Simulation summary

Calculations on a neutral Ca antisite on the Mg site in tetragonal Ca2MgAu [P4/mmm, tetragonal] (32-atom supercell, referenced to the pure elements) with PET-OMAD-S (machine-learned potential) yield a defect formation enthalpy ΔHf of 0.4 eV.

Calculations on a neutral Se antisite on the Hg site in monoclinic Tl2HgSe2 [P2_1/c, monoclinic] (30-atom supercell, referenced to the pure elements) with DFT-PBEsol yield a defect formation enthalpy ΔHf of 1.0 eV.

With MACE-MPA-0 (machine-learned potential), we obtain for a neutral vacant O site (site 1 of 3) in tetragonal SrSm2Al2O7 [I4/mmm, tetragonal] (48-atom supercell, referenced to the pure elements) a defect formation enthalpy ΔHf of 6.9 eV.

With DFT-HSE06, we obtain for a neutral Ca self-interstitial in rhombohedral Ca4Mg3 [R-3, rhombohedral] (Ca-rich limit, 28-atom supercell) (remark: doubtful: it includes the strain energy of another functional's geometry) a defect formation enthalpy ΔHf of 1.4 eV.

Calculations on neutral interstitial Li in cubic Ba2ZrSnO6 [Fm-3m, cubic] (40-atom supercell, referenced to the pure elements) with DFT (LDA) (remark: doubtful: it includes the strain energy of another functional's geometry) yield a defect formation enthalpy ΔHf of 2.1 eV.

With r²SCAN+D3(BJ), we obtain for a neutral Ga-on-In antisite (site 5 of 5) in In5Ga3Te2Se6 [P3m1] (48-atom cell, from the pure elements) a defect formation enthalpy ΔHf of 0.1 eV.

With r²SCAN+D4, we obtain for a neutral vacant Ba site (site 2 of 3) in monoclinic ordered Ba0.75Ca0.25Te [P2/c, monoclinic] (32-atom supercell, referenced to the pure elements) (remark: doubtful: it includes the strain energy of another functional's geometry) a defect formation enthalpy ΔHf of 6.7 eV.

With DFT-PBEsol, we obtain for a neutral La antisite on the Y site (site 1 of 2) in tetragonal LaY3Pd12 [P4/mmm, tetragonal] (32-atom supercell, referenced to the pure elements) a defect formation enthalpy ΔHf of 0.3 eV.